Calculated properties

| crystal | symmetry | system | theory | proportion of lattice thermal conductivity due to intermode tunnelling at room temperature (Boltzmann transport, ML interatomic potential, modified mass for one element) [%] | relative contribution of four-phonon processes to the scattering of heat-carrying modes at room temperature, from the Boltzmann transport equation with a machine-learned potential and one element's atomic mass modified [%] | phonon MFP at 50% κ_L accumulation at room temperature from the MLIP-based BTE with the atomic mass of one element modified [nm] | κ_L along a at room temperature (MLIP + BTE, one element's mass changed) [W/(m K)] | lattice thermal conductivity along the b axis at room temperature from the Boltzmann transport equation using a machine-learning potential with the atomic mass of one element changed [W/(m K)] | phonon thermal conductivity in the c direction at room temperature from the Boltzmann transport equation using a machine-learned interatomic potential, with one element's mass altered [W/(m K)] |
|---|---|---|---|---|---|---|---|---|---|
| KAlO2 | Pbca | temperature: 300, mass of: K, mass: 85.5 | Boltzmann equation in PET-MAD, on a structure that the potential relaxed and DFT didn't, with K's mass set to 85.5 | 50.15 | 15.5 | 1.5 | 1.62 | 1.62 | 1.89 |
| CaCu2SnO4 | C2/m, monoclinic | temperature: 300, mass of: Cu, mass: 197.0 | Boltzmann equation in PET-MAD, on a structure that the potential relaxed and DFT didn't, with Cu's mass set to 197 | 1.00 | 13.0 | 61.1 | 18.08 | 13.06 | 9.09 |
| RbNaScMoO4 | R3m, rhombohedral | temperature: 300, mass of: Sc, mass: 96.0 | Boltzmann equation in PET-OMat, on a structure that the potential relaxed and DFT didn't, with Sc's mass set to 96 | 3.86 | 10.6 | 14.0 | 8.70 | 8.70 | 2.62 |
| AuAlO2 | P6_3/mmc, hexagonal | temperature: 300, mass of: Au, mass: 23.0 | Boltzmann equation in PET-MAD, on a structure that the potential relaxed and DFT didn't, with Au's mass set to 23 | 0.72 | 6.5 | 34.1 | 51.45 | 51.45 | 39.30 |